First-principles data

formula	space group	functional	atomic volume [Å³/atom]
monoclinic W2SnSe6	Pc	r2SCAN+rVV10	24.1
cubic Mn4CsNCl6	F-43m	r2SCAN+U+rVV10	24.4
orthorhombic CuZr2Si	Pmc2_1	r2SCAN	17.9
rhombohedral Co4Si3	R3c	r2SCAN	10.9
tetragonal CuPd3Ni4	P4/mmm	r2SCAN	12.4
SrZr2NbN5	Pbca	r2SCAN	13.2
orthorhombic MnGeO4	Pmmm	r2SCAN	9.3
rhombohedral ZrMgN2	R-3m	r2SCAN+rVV10	11.4
SrInAlO4	P1	r2SCAN	15.2
Mn5Co2Al	Pmn21	r2SCAN	13.0
monoclinic Sn31Co5Na12	C2	r2SCAN	27.8
hexagonal Zn2Er	P6/mmm	r2SCAN	19.2